First-principles data

We ran r2SCAN+rVV10 on AuZnBi intermetallic in R3̄m and found that its ρλ product along the least favorable axis is 13.9 ×10⁻¹⁶ Ω m².
When Hf3Zn3Al in Imm2 is calculated with DFT (r2SCAN), the ρλ product along the least favorable axis is 44.4 ×10⁻¹⁶ Ω m².
We ran DFT (r2SCAN) on Mg₅Cu₄Zn intermetallic in P4/mmm and found that its ρλ product along the least favorable axis is 11.0 ×10⁻¹⁶ Ω m².
When ZrPd₂In₂ intermetallic in Pmmn is calculated with DFT (r2SCAN), the ρλ product along the least favorable axis is 59.5 ×10⁻¹⁶ Ω m².
We ran DFT (r2SCAN) on MgV₄Rh₅ intermetallic in P4/mmm and found that its ρλ product along the least favorable axis is 14.8 ×10⁻¹⁶ Ω m².
We ran DFT (r2SCAN) on CuAl₂ intermetallic in Pnma and found that its ρλ product along the least favorable axis is 16.3 ×10⁻¹⁶ Ω m².
When CaAgZn10 in Pmmm is calculated with DFT (r2SCAN), the ρλ product along the least favorable axis is 15.8 ×10⁻¹⁶ Ω m².
We ran DFT (r2SCAN) on CuAu₅Zn₈ intermetallic in I4̄ and found that its ρλ product along the least favorable axis is 14.9 ×10⁻¹⁶ Ω m².
When lanthanum magnesium palladium silicide (LaMgPd₂Si₂) in P3̄m1 is calculated with DFT (r2SCAN), the ρλ product along the least favorable axis is 17.7 ×10⁻¹⁶ Ω m².
We ran DFT (r2SCAN) on CrFe₂Pd₆ intermetallic in Fmmm and found that its ρλ product along the least favorable axis is 12.6 ×10⁻¹⁶ Ω m² and its transport spin polarisation is 51 %.
We ran DFT (r2SCAN) on Sr3Au4In2Ga2 in P-3m1 and found that its ρλ product along the least favorable axis is 22.3 ×10⁻¹⁶ Ω m².
We ran DFT (r2SCAN) on Sr2InN2 in Cmce and found that its ρλ product along the least favorable axis is 96.7 ×10⁻¹⁶ Ω m² and its transport spin polarisation is 10 %.